First-principles data

| crystal | space group | case | functional | remark | result |
|---|---|---|---|---|---|
| bare Pt(111) | - | one impact of a neutral 6.8 eV Xe atom, incident at 30° from the normal, on a line that passes 0.41 Å from Pt at the top and 0.81 Å from Pt 2.3 Å below the top, slab at 0 K, depths below the host's highest atom, negative above it | r2SCAN molecular dynamics | one trajectory, not a mean | gain in potential energy (at 129.6 fs) 2.31 eV; gain in potential energy (at 171.6 fs) 2.36 eV; gain in potential energy (at 207.6 fs) 2.95 eV; gain in potential energy (at 243.6 fs) 2.88 eV; gain in potential energy (at 279.6 fs) 2.53 eV; gain in potential energy (at 321.6 fs) 2.01 eV |
| aqueous oxidation of the Si-Si bond of SiH3-SiH3 (a cluster model of silicon) by HO2⁻ | - | 3 further explicit waters, etchant at 1 mol/L, multistep oxidation | DLPNO-CCSD(T)/CBS//B3LYP-D4 plus ωB97M-V/SMD solvation | this method missed its lab check | Gibbs energy barrier at 25 °C (largest rise from the reactants or any minimum reached first) 43.7 kJ/mol; log10 of the Eyring rate per bond in s⁻¹ (25 °C, 1 mol/L of etchant) 5.1 |
| gas-phase reaction Zn(OiPr)2 + HF → ZnF(OiPr) + iPrOH | - | - | CCSD(T)//PBE0-D3(BJ) | not checked against measurements | reaction enthalpy at 298 K -18.0 kJ/mol |
| polar orthorhombic (Pca21) ZrO2 with Sc on 6.25% of the cation sites and compensating vacancies on 1.56% of the O sites | - | (001) film at -3% biaxial strain, one quasi-random Zr30Sc2O63 cell, uniform polarization reversal with the polar and spacer layers swapping roles | r2SCAN | the same calculation in r2SCAN+rVV10 missed its lab check; real films switch at far lower fields | intrinsic coercive field from the path's steepest slope (forward) 9.2 MV/cm; intrinsic coercive field from the path's steepest slope (backward) 7.3 MV/cm |
| the gas-phase abstraction MoH2Cp2 + CH3 → MoHCp2 + CH4 | - | - | PW6B95-D3(BJ)//ωB97X-D3(BJ) | the same calculation in ωB97M-V missed its lab check on activation energies | activation enthalpy at 298 K (from separated reactants, doublet path) 0.8 kJ/mol |
| Rh(EtCp)(chd) adsorbed on Rh(111) | - | chd: 1,3-cyclohexadiene | RPBE//rev-vdW-DF2 | the same calculation in rev-vdW-DF2 missed its lab check | adsorption energy (negative if bound) 0.54 eV; formation energy (against Rh(s), CH4(g) and H2(g)) 16.00 eV |
| Zr₃As₂ | Pnma | r2SCAN structure, axes b < c < a | r2SCAN + Boltzmann transport with a constant mean free path | this method missed its lab check; a component's sign depends on the scattering that is assumed; the bands' parts of the mean Hall coefficient nearly cancel, so unequal scattering could change even its sign | ordinary weak-field Hall coefficient at 295 K (negative if electron-like) (field along a) 0.263 ×10⁻¹⁰ m³/C; ordinary weak-field Hall coefficient at 295 K (negative if electron-like) (field along b) -17.7 ×10⁻¹⁰ m³/C; ordinary weak-field Hall coefficient at 295 K (negative if electron-like) (field along c) 8.29 ×10⁻¹⁰ m³/C; ordinary weak-field Hall coefficient at 295 K (negative if electron-like) (averaged over directions) -3.05 ×10⁻¹⁰ m³/C |
| zinc blende gallium(III) arsenide | - | point defect Si_As, charge -1, atom: Ga with 1 Si at 2.37 Å and 3 As at 2.47 Å, 2.4 Å from the defect | PBEsol ΔSCF on r2SCAN geometries | such values missed their lab check, which had only other elements; one k-point can split like atoms by about 0.3 eV | core-level Ga 2p binding-energy shift (relative to the perfect crystal) -0.55 eV |
| gaseous MoCl(OEt) | - | name: chloro(ethoxo)molybdenum | B2GP-PLYP-D3(BJ)//ωB97X-D3(BJ) | not checked against measurements | vertical ionization energy 7.69 eV; adiabatic ionization energy 7.17 eV; adiabatic electron affinity 1.40 eV; anion vertical detachment energy 1.96 eV |
| β-Si₃N₄(0001) substrate with reactive-site densities of 6.0 NH₂/nm² and 6.0 NH/nm² | - | reaction N-H* + N-Si(SiCl3)Cl2* → (N)2Si(SiCl3)Cl* + HCl (later ligand exchange; following N-H* + Si2Cl6 → N-Si(SiCl3)Cl2* + HCl; the grafted Si is bonded to one NH of the surface; SiCl3 = trichlorosilyl), 1.50 nm² cell | ωB97M-V//r2SCAN+rVV10 | not checked against measurements | reaction energy (to the separated products, at the best site found) 0.71 eV |
| a 6-atom W cluster on Ti(0001) | - | lowest form found, unreacted with the surface | r2SCAN+rVV10 | this method missed its lab check; rests on an intact structure that is metastable against reacting with the surface; the slab's magnetism may be an artefact | binding energy per atom against isolated adatoms (positive if bound) 1.19 eV; energy to detach one atom as an isolated adatom 1.45 eV; energy per atom relative to the bulk metal 1.68 eV; binding energy per atom against free atoms (positive if bound) 6.67 eV; energy to split into adsorbed clusters of 4 and 2 atoms 1.61 eV; energy to split into adsorbed clusters of 3 and 3 atoms 1.35 eV |
| bare W(110) slab | - | FC6H4NH2 adsorbed, 1.13 nm² cell | r2SCAN+rVV10 | - | molecular adsorption energy (negative if bound) -3.54 eV |
| bare Co(0001) | - | reaction WCl5 → WCl4* + Cl*, 0.84 nm² cell | r2SCAN+rVV10 | not checked against measurements; its electronic state is in doubt | reaction energy (from the separated reactants to the adsorbed products, with the surface annealed) -4.63 eV |
| non-crystalline Ga-Zn oxide of metal composition Ga:Zn = 1:1 | - | O atom (bonded to 3 Ga; 2.42 Å from the defect) at an O vacancy holding two H (charge +2; as one H on metal and a hydroxyl; the missing O was bonded to 2 Ga and 2 Zn; nearest metals Ga at 1.8 Å, Zn at 2.6 Å, Zn at 2.9 Å, Ga at 3.0 Å and Zn at 3.1 Å) | r2SCAN | such values missed their lab check; a learned potential made the glass | quadrupole coupling C_Q of ¹⁷O 5.09 MHz; field-gradient asymmetry η 0.45 |
| rutile (titania) | - | point defect Ru_Ti, with the pure elements as reservoirs | r2SCAN with HSE06 band edges | not checked against measurements | formation energy with Fermi level in mid gap 6.66 eV; most stable charge with Fermi level in mid gap 1 e |
| pre-reaction complex of the gas-phase protolysis Al(CH₃)₃ + N₂H₄ → Al(NH₂NH)(CH₃)₂ + CH₄ | - | singlet | PBE0-D3(BJ)//ωB97X-D3(BJ) | not checked against measurements | enthalpy at 298 K relative to the separated reactants -104.0 kJ/mol |
| aqueous cleavage of the Ge-Ge bond of GeH3-GeH3 (a cluster model of germanium) by water | - | 3 further explicit waters, in pure water, direct path with no adduct | ωB97M-V/SMD//B3LYP-D4 | this method missed its lab check; no saddle was found, so a constrained structure stands in for it | electronic energy of the first transition state relative to the separated reactants (Ge-O forms and Ge-Ge breaks) 137.9 kJ/mol |
| aqueous [Ru(C2H3N3)(OH)(H2O)4]²⁺ | - | octahedral, doublet, ligand bound by 1 ring N, protonated at ring N; ligand, in any protonation state: 1,2,4-triazole | ωB97M-V/SMD//B3LYP-D4 with 12 explicit outer waters | - | total intrinsic atomic orbital charge on the outer waters 0.52 e |
| isolated neutral Y–Y diatomic system | - | lowest electronic state found, relative to the separate atoms | scalar-relativistic Hartree-Fock | not checked against measurements | interaction energy (1.3 Å apart) 65.25 eV; interaction energy (1.4 Å apart) 44.83 eV; interaction energy (1.5 Å apart) 31.05 eV; interaction energy (1.6 Å apart) 21.62 eV; interaction energy (1.8 Å apart) 10.54 eV; interaction energy (2 Å apart) 5.190 eV |
| (20-21) twin boundary of WC (WC structure) | - | - | PBEsol | not checked against measurements | work of separation 5.52 J/m² |
| the 180° domain wall on (10-10) in wurtzite InN | - | the zigzag inversion boundary IDB*, at +2% biaxial strain across the polar axis | PBEsol | not checked against measurements; one structure has almost no gap | wall energy 181.5 mJ/m²; barrier for the whole wall to move one step 278.2 mJ/m² |
| transition state of the gas-phase oxidative addition RhCp + Si2H6 → Rh(SiH3)2Cp | - | triplet path, step 2 of 2 | ωB97X-D3(BJ) | - | Si-Si distance (bond that the reaction breaks) 2.33 Å; Si-Si Mayer bond order (bond that the reaction breaks) 0.88; Rh-Si distance (shorter bond that the reaction forms) 2.38 Å; Rh-Si Mayer bond order (shorter bond that the reaction forms) 0.58; Rh-Si distance (longer bond that the reaction forms) 2.66 Å; Rh-Si Mayer bond order (longer bond that the reaction forms) 0.33 |
| brookite TiO2 with 1 Al for Ti and 1 V for Ti in 16 formula units | - | lowest arrangement found, stress-free, space group P1 | HSE06 on r2SCAN+rVV10 geometries | not checked against measurements; the brookite cell's phonons weren't tested | calculated band gap 3.49 eV |
| bare TiN(100) | - | surface Ti atom (bonded to 5 N, and to Cl of the adsorbate; 0.1 Å below the adsorbate-free surface's top heavy atom; one of 3 alike) beside reacted SiHCl3 (split into Cl2HSi (on Ti) and Cl (on Ti)), coverage 0.86 per nm² | PBEsol ΔSCF on r2SCAN+rVV10 geometries | its lab check passed, but had no case like this; other products may be lower | core-level Ti 2p3/2 binding-energy shift (relative to the substrate's own line) 0.19 eV |
| gas-phase reaction Al(acac)3 + NH3 → Al(NH2)(acac)2 + Hacac | - | acac: acetylacetonato | ωB97M(2)//PBE0-D3(BJ) | not checked against measurements | reaction enthalpy at 298 K 132.7 kJ/mol |
| Au-for-Ru substitution in amorphous Ru₃₇Ta₃₇N₂₆ | - | mean over sites | RPBE on r2SCAN geometries | not checked against measurements; a learned potential made the glass; only 1 site gave a value; sites were chosen for an easy hop of the host's atom | barrier to hop into a neighbouring Ru vacancy 0.12 eV; activation energy of the vacancy hop relative to Ru's own (barrier difference less binding) -0.73 eV |
| elementary step CH₃CH₂CH₂* + * → CH₃CH₂CH* + H* on Mo₃Si(110) with Si termination | - | - | harmonic transition-state theory on RPBE//rev-vdW-DF2 | - | log10 of the forward rate constant in s⁻¹ (200 °C) 4.1; log10 of the forward rate constant in s⁻¹ (300 °C) 5.7; log10 of the forward rate constant in s⁻¹ (400 °C) 6.8; log10 of the backward rate constant in s⁻¹ (300 °C, per site at unit coverages) 11.7 |
| H-covered, 2×2-reconstructed In₀.₅Ga₀.₅P(001) surface | - | reaction AsH3(g) + H* → AsH2* + H2(g) (exchange with a surface group; the molecule's H atom bonds to the surface group's H atom, and the rest of the molecule stays on the surface) at a surface P atom, one H on each dimer, 1.28 nm² cell | RPBE//r2SCAN+rVV10 | not checked against measurements; one random arrangement of the alloy | adsorption energy before reaction (negative if bound) 0.15 eV; reaction energy (from the separated reactants to the separated products) 0.58 eV; reaction energy (from the separated reactants to the adsorbed products, before desorption) 0.59 eV; desorption energy of the gaseous product -0.01 eV |
| the gas-phase dissociative ionization e⁻ + GaH3 → GaH2 + H⁺ + 2 e⁻ | - | - | PBE0-D3(BJ)//ωB97X-D3(BJ) | not checked against measurements | thermochemical threshold energy at 0 K 16.91 eV |
| gaseous Co(acac) | - | name: (acetylacetonato)cobalt | PBE0-D3(BJ)//ωB97X-D3(BJ) | not checked against measurements; an electronic state is unsure; not a one-electron transition, so may not be a spectrum's first strong band | anion vertical detachment energy 0.72 eV |
| WSi2 | I4/mmm | Pt on W's site | LAK + defect scattering theory | not checked against measurements; only the initial slope, as a whole at.% may add far less | residual resistivity in the dilute limit (averaged over directions) 132 μΩ cm per at.% |
| cubic boron arsenide | F-43m | point defect Coᵢ, with the pure elements as reservoirs | rev-vdW-DF2 with HSE06 band edges | a lower state may be missing; not checked against measurements | formation energy with Fermi level in mid gap 3.15 eV; most stable charge with Fermi level in mid gap 0.00 e |